Computed values

With DFT (r2SCAN), we obtain for As-site Sn in ordered In<sub>0.25</sub>Ga<sub>0.75</sub>P<sub>0.5</sub>As<sub>0.5</sub> [Amm2] (1 in every 8 substituted) (remark: doubtful) a total magnetic moment per cell of 0.222 μB and a largest local spin magnetic moment μ<sub>spin</sub> of 0.033 μB.
With DFT (PBEsol), we obtain for a neutral Cu interstitial defect in BaMnS<sub>2</sub>O<sub>8</sub> [R-3] (36-atom host supercell) a total magnetic moment per cell of 14 μB and a largest local spin magnetic moment μ<sub>spin</sub> of 4.287 μB.
Calculations on a neutral Te monovacancy in KAcSeTe [R3m] (28-atom host supercell) with DFT (PBEsol) (remark: doubtful: the moment doesn't fit the electron count, so bands are partly filled on this k-mesh) yield a total magnetic moment per cell of 0.749 μB and a largest local spin magnetic moment μ<sub>spin</sub> of 0.035 μB.
With DFT (PBEsol), we obtain for a neutral Se monovacancy (next to 2 Mn) in CsGdMnSe<sub>3</sub> [Cmcm] (36-atom host supercell) (remark: not the ground state) a total magnetic moment per cell of 70 μB and a largest local spin magnetic moment μ<sub>spin</sub> of 6.993 μB.
With DFT (r2SCAN), we obtain for a neutral N interstitial in PbC2N2S2 [C2/c] (28-atom cell) a total magnetic moment per cell of 1 μB and a largest local spin magnetic moment μ<sub>spin</sub> of 0.200 μB.
With AM05, we obtain for Se-site As in a sheet of ordered GaTe<sub>0.25</sub>Se<sub>0.25</sub>S<sub>0.5</sub> (1 in every 4 substituted) a total magnetic moment per cell of 1 μB and a largest local spin magnetic moment μ<sub>spin</sub> of 0.400 μB.
With r2SCAN+D3(BJ)-ATM, we obtain for a neutral Cd monovacancy (site 1 of 3) in ordered Mg<sub>0.25</sub>Cd<sub>0.75</sub>S<sub>0.75</sub>Se<sub>0.25</sub> [Pm] (32-atom host supercell) (remark: doubtful: the moment doesn't fit the electron count, so bands are partly filled on this k-mesh) a total magnetic moment per cell of 1.893 μB and a largest local spin magnetic moment μ<sub>spin</sub> of 0.340 μB.
Calculations on Sn-site Al in TiSnS<sub>4</sub> [P222<sub>1</sub>] (1 in every 4 substituted) with PBEsol+SOC yield a total magnetic moment per cell of 0.999 μB, a largest local spin magnetic moment μ<sub>spin</sub> of 0.272 μB and a maximum magnitude of the site-projected orbital moment of 0.002 μB.
With r2SCAN+D3(BJ)-ATM, we obtain for a neutral Ag-on-Rh antisite defect in AgRhF<sub>4</sub> [P2<sub>1</sub>/c] (24-atom host supercell) a total magnetic moment per cell of 1.925 μB and a largest local spin magnetic moment μ<sub>spin</sub> of 0.425 μB.
Calculations on a neutral P monovacancy (site 6 of 8) in ordered In<sub>0.375</sub>Al<sub>0.625</sub>P [R3m] (48-atom host supercell) with DFT (LDA) (remark: doubtful) yield a total magnetic moment per cell of 0.500 μB and a largest local spin magnetic moment μ<sub>spin</sub> of 0.135 μB.
Calculations on Ir substituting for Se (site 2 of 2) in GaSe [P-6m2] (25% Ir) with r2SCAN+SOC (remark: doubtful) yield a total magnetic moment per cell of 0.485 μB, a largest local spin magnetic moment μ<sub>spin</sub> of 0.427 μB and a maximum magnitude of the site-projected orbital moment of 0.126 μB.
With DFT (LDA), we obtain for Hg-site Tl in ordered Cd<sub>0.5</sub>Hg<sub>0.5</sub>Te [P3m1] (1 in every 9 substituted) (remark: doubtful) a total magnetic moment per cell of 0.498 μB and a largest local spin magnetic moment μ<sub>spin</sub> of 0.088 μB.
With r2SCAN+rVV10, we obtain for vanadium-site Re in mcbirneyite (Cu<sub>3</sub>V<sub>2</sub>O<sub>8</sub>) (1 in every 4 substituted) a total magnetic moment per cell of 4 μB and a largest local spin magnetic moment μ<sub>spin</sub> of 0.608 μB.
Calculations on Hf-site vanadium (site 1 of 2) in Hf<sub>3</sub>SnS<sub>8</sub> [P2/m] (1 in every 6 substituted) with rVV10 yield a total magnetic moment per cell of 1 μB and a largest local spin magnetic moment μ<sub>spin</sub> of 0.880 μB.
Calculations on Sr-site Ag (next to 1 Br, 2 Cl and 3 P) in ordered Sr<sub>2</sub>PCl<sub>0.5</sub>Br<sub>0.5</sub> [P2/m] (1 in every 16 substituted) with r2SCAN+D3(BJ)-ATM yield a total magnetic moment per cell of 1 μB and a largest local spin magnetic moment μ<sub>spin</sub> of 0.154 μB.
Calculations on Zn-site Sc in wurtzite ZnSe (1 in every 24 substituted) with mBEEF (remark: doubtful: the moment doesn't fit the electron count, so bands are partly filled on this k-mesh) yield a total magnetic moment per cell of 0.750 μB and a largest local spin magnetic moment μ<sub>spin</sub> of 0.561 μB.